Simulation summary

SrInB2O6 (R-3), neutral O interstitial, 40-atom cell by r2SCAN → largest displacement magnitude among host-lattice atoms 0.618 Å
UFeAs2 (P4/nmm), (100) surface, 3.9 Å film by PBEsol (remark: doubtful) → mean nearest-neighbor separation 2.460 Å, film thickness measured between the outermost atomic centers 3.224 Å, shortest interatomic contact 2.304 Å
Al₂O₃ (aluminum oxide) (P2₁/c, no. 14), (001) surface, t_film = 10.1 Å by PBEsol → E_surf 1.4 J m-2; vs lab value: Al2O3 (phase not stated): mean surface energy = 0.905 J/m² (face)
PtSe₁₀Sn₂V₂ (Cm, no. 8), free-standing 2D crystal, 1-layer by r²SCAN+rVV10 (remark: not the ground state) → net magnetic moment μ 0.2 μ_B/atom
Mo3Zn2N (P4132), (001) surface, 8.4 Å film by PBEsol → calculated bandgap energy 0.0 eV
Ga₂SeSi(110) slab (I4̄2d, no. 122), t_film = 4.0 Å by HSE06 → E_vac − E_VBM 5.7 eV
FeGeTa(010) slab (Pnma, no. 62), t_film = 7.6 Å by r2SCAN → DOS within ~0.2 eV of EF 0.566 states/eV per atom, spin polarization near the Fermi level -1.68 %, largest single-site spin moment (m_max) 2.751 μB
ZrPd6Ga (P4/mmm), Cu substituting for Pd (next to 2 Ga, 8 Pd and 2 Zr), 1 in 24 by PET-MAD-S 1.6 (machine-learned potential) → substitutional energy 0.5 eV
Br₅Na₂Tl₃, (100) surface slab, with a thickness of about 13 Å, orientation given in the ordered crystal's own axes by r2SCAN → E_vac − E_VBM 6.1 eV
Cd4Zn4S7Se (P3m1), In substituting for Zn (site 3 of 4), 1 in 12 by r2SCAN → a-axis lattice constant 4.025 Å, unit-cell parameter c 26.46 Å, average of the 4 shortest interatomic distances from the doping site 2.665 Å, relative change in volume per atom 1.694 %
MgPt₂SrZn(100) slab (I4̄m2, no. 119), t_film = 4.2 Å by PBEsol → DOS within ~0.2 eV of EF 0.311 states/eV per atom
pyrochlore gadolinium stannate, Se-for-O substitution (next to 4 Gd), substitution level 1/28 by r2SCAN → total magnetic moment per cell 56 μB, largest single-site spin moment (m_max) 6.917 μB
GeHfIr (P6₃mc, no. 186) by r²SCAN+SOC → DOS within ~0.2 eV of EF 0.559 states/eV per atom
Al₃As₄Ga (I4̄2m, no. 121), neutral vacancy on the Al sublattice (site 2 of 2), 32-atom simulation cell by r2SCAN (remark: doubtful) → calculated largest energy gap near the Fermi level 1.453 eV; vs lab value: undoped Ga0.25Al0.75As (alloy, F-43m): band gap = 2.0 eV (300 K, indirect, Schottky barrier photoresponse)
AlSnS2 (R-3m), (11-20) surface, 3.5 Å film by BLYP → DOS within ~0.2 eV of EF 0.193 states/eV per atom
CsF₃Na₂(010) slab (Immm, no. 71), t_film = 6.9 Å by r2SCAN → E_vac − E_CBM 0.6 eV